With GGA-PBEsol, we obtain for Na3PO4 (Pmn21, no. 31) a minimum principal strain per unit electric field along the polar axis of -7.5 pC/N, a k²_max (thickness-shear mode) of 14.1 %, a largest transverse piezoelectric stress coefficient e31,f of a film clamped in plane of 0.56 C/m2 and a maximum energy harvesting figure of merit e31,f²/ε of 6.5 GPa.